hafnium zirconate (Pc), F substitutional on O neighboring a W substitutional on Hf, polar orthorhombic phase, Hf and Zr in alternate (001) planes, charge -1, spin 1, on the O site with 2 Hf and 1 Zr at a mean 2.11 Å, about C1 symmetry, nucleus: W with 5 O at 2.05 to 2.25 Å, 1 F at 2.32 Å and 1 Zr at 2.81 Å, part of the defect and with the most spin
functional: PBEsol on HSE06 geometries
remark: transition-metal guests' couplings missed their lab check; the orbital term is left out, and may be large; the isotropic part lacks core polarization
axial hyperfine parameter b for ¹⁸³W (with A∥ = a + 2b): 7.88 MHz

monoclinic hafnium dioxide, Sn substitutional on Hf neighboring a W substitutional on Hf, charge 0, spin 1, about C1 symmetry, nucleus: W with 7 O at 2.02 to 2.19 Å, part of the defect and with the most spin
functional: PBEsol on HSE06 geometries
remark: transition-metal guests' couplings missed their lab check; the orbital term is left out, and may be large; the isotropic part lacks core polarization
axial hyperfine parameter b for ¹⁸³W (with A∥ = a + 2b): -9.33 MHz